DFT results

ordered Mg0.5Zn0.5Sc3Ti4N8 (Pmm2) by DFT (r2SCAN) -> intermediate principal plasma energy normalized to the largest 0.96, flat-surface absorptance averaged over the solar spectrum 57 %, visible light transmittance of a film 10 nm thick 63 %, quasi-static Q_LSPR (−ε1/ε2) at 633 nm 0.00, optical reflectivity at a wavelength of 633 nm 19 %, reflectance contrast between polarisations at 633 nm 3 points
Pt7S8 (Pmmm) by r2SCAN+rVV10 -> intermediate principal plasma energy normalized to the largest 0.74, flat-surface absorptance averaged over the solar spectrum 61 %, visible light transmittance of a film 10 nm thick 36 %, quasi-static Q_LSPR (−ε1/ε2) at 633 nm 0.00, optical reflectivity at a wavelength of 633 nm 39 %, reflectance contrast between polarisations at 633 nm 8 points
PoTe (Fm-3m) by r2SCAN+rVV10 -> intermediate principal plasma energy normalized to the largest 1, flat-surface absorptance averaged over the solar spectrum 2 %, quasi-static Q_LSPR (−ε1/ε2) at 350 nm 15.24, optical reflectivity at a wavelength of 350 nm 96 %, reflectance contrast between polarisations at 350 nm 0 points
rock-salt YTe (Fm-3m) by DFT (r2SCAN) -> intermediate principal plasma energy normalized to the largest 1, flat-surface absorptance averaged over the solar spectrum 42 %, visible light transmittance of a film 10 nm thick 78 %, quasi-static Q_LSPR (−ε1/ε2) at 633 nm 0.82, optical reflectivity at a wavelength of 633 nm 48 %, reflectance contrast between polarisations at 633 nm 0 points
Ag2Pd3Sr (P6/mmm) by DFT (r2SCAN) -> intermediate principal plasma energy normalized to the largest 0.85, flat-surface absorptance averaged over the solar spectrum 42 %, visible light transmittance of a film 10 nm thick 28 %, quasi-static Q_LSPR (−ε1/ε2) at 350 nm 0.34, optical reflectivity at a wavelength of 350 nm 47 %, reflectance contrast between polarisations at 350 nm 11 points
Ga3Mg5 (I4/mcm) by DFT (r2SCAN) -> intermediate principal plasma energy normalized to the largest 0.86, flat-surface absorptance averaged over the solar spectrum 16 %, visible light transmittance of a film 10 nm thick 19 %, quasi-static Q_LSPR (−ε1/ε2) at 532 nm 1.73, optical reflectivity at a wavelength of 532 nm 81 %, reflectance contrast between polarisations at 532 nm 5 points
TaSe2 (R-3m) by DFT (r2SCAN) -> intermediate principal plasma energy normalized to the largest 1, flat-surface absorptance averaged over the solar spectrum 55 %, visible light transmittance of a film 10 nm thick 73 %, quasi-static Q_LSPR (−ε1/ε2) at 633 nm 0.12, optical reflectivity at a wavelength of 633 nm 47 %, reflectance contrast between polarisations at 633 nm 36 points
Al7Ga2Li11 (R-3m) by DFT (r2SCAN) -> intermediate principal plasma energy normalized to the largest 0.92, flat-surface absorptance averaged over the solar spectrum 40 %, visible light transmittance of a film 10 nm thick 11 %, quasi-static Q_LSPR (−ε1/ε2) at 532 nm 0.18, optical reflectivity at a wavelength of 532 nm 65 %, reflectance contrast between polarisations at 532 nm 4 points
Au3In2Tb (P63/mmc) by DFT (r2SCAN) -> intermediate principal plasma energy normalized to the largest 1, flat-surface absorptance averaged over the solar spectrum 31 %, visible light transmittance of a film 10 nm thick 17 %, quasi-static Q_LSPR (−ε1/ε2) at 633 nm 0.60, optical reflectivity at a wavelength of 633 nm 71 %, reflectance contrast between polarisations at 633 nm 3 points
N2Ti5 (C2/c) by DFT (r2SCAN) -> intermediate principal plasma energy normalized to the largest 0.83, flat-surface absorptance averaged over the solar spectrum 45 %, visible light transmittance of a film 10 nm thick 24 %, quasi-static Q_LSPR (−ε1/ε2) at 633 nm 0.00, optical reflectivity at a wavelength of 633 nm 49 %, reflectance contrast between polarisations at 633 nm 3 points
LaSi2 (P6/mmm) by DFT (r2SCAN) -> intermediate principal plasma energy normalized to the largest 1, flat-surface absorptance averaged over the solar spectrum 35 %, visible light transmittance of a film 10 nm thick 31 %, quasi-static Q_LSPR (−ε1/ε2) at 633 nm 0.72, optical reflectivity at a wavelength of 633 nm 63 %, reflectance contrast between polarisations at 633 nm 33 points
K2AgAu2 (Imm2) by r2SCAN+rVV10 -> intermediate principal plasma energy normalized to the largest 0.97, flat-surface absorptance averaged over the solar spectrum 51 %, visible light transmittance of a film 10 nm thick 46 %, quasi-static Q_LSPR (−ε1/ε2) at 633 nm 0.55, optical reflectivity at a wavelength of 633 nm 47 %, reflectance contrast between polarisations at 633 nm 64 points
N2TiY (R-3m) by DFT (r2SCAN) -> intermediate principal plasma energy normalized to the largest 0.91, flat-surface absorptance averaged over the solar spectrum 49 %, visible light transmittance of a film 200 nm thick 1 %, quasi-static Q_LSPR (−ε1/ε2) at 555 nm 0.00, optical reflectivity at a wavelength of 555 nm 19 %, reflectance contrast between polarisations at 555 nm 0 points
N3ScZr2 (P63/mmc) by r2SCAN+rVV10 -> intermediate principal plasma energy normalized to the largest 0.79, flat-surface absorptance averaged over the solar spectrum 40 %, visible light transmittance of a film 10 nm thick 63 %, quasi-static Q_LSPR (−ε1/ε2) at 633 nm 1.29, optical reflectivity at a wavelength of 633 nm 68 %, reflectance contrast between polarisations at 633 nm 8 points
BaLi2Nd2Sc2Te6 (R-3m) by DFT (r2SCAN) -> intermediate principal plasma energy normalized to the largest 1, flat-surface absorptance averaged over the solar spectrum 60 %, visible light transmittance of a film 10 nm thick 84 %, quasi-static Q_LSPR (−ε1/ε2) at 633 nm 0.09, optical reflectivity at a wavelength of 633 nm 24 %, reflectance contrast between polarisations at 633 nm 43 points
LaBiTe5 (Cmcm) by r2SCAN+D4 -> intermediate principal plasma energy normalized to the largest 0.98, flat-surface absorptance averaged over the solar spectrum 40 %